Computed values

Compound & Space group & System & Method & Result \\
\hline
tetragonal cobalt nickel silicide CoNiSi4 & No. 123 & -2.25% strain along the [100] axis, no transverse cell relaxation & PBE & average distance from each atom to its closest neighbor 2.302 Å; minimum first-shell coordination distance d_min of Si 2.292 Å; distance from silicon to the furthest atom in its first coordination sphere 2.759 Å \\
Sc3InAl2N6 & Amm2 & on the lattice of Sc3GaAl2N6 & r2SCAN & average distance from each atom to its closest neighbor 1.975 Å; In-site bond length averaged over the 5 nearest neighbours 2.183 Å \\
hexagonal GST & - & +2% strain along the [1-100] axis, no transverse cell relaxation & rev-vdW-DF2 & average distance from each atom to its closest neighbor 3.008 Å; minimum first-shell coordination distance d_min of Ge 2.994 Å; distance from germanium to the furthest atom in its first coordination sphere 3.041 Å \\
hexagonal CsMgBr3 (cesium magnesium bromide) & No. 194 & keeping the CsCdBr3 lattice & PBE & average distance from each atom to its closest neighbor 2.970 Å; Mg-site bond length averaged over the 6 nearest neighbours 2.725 Å \\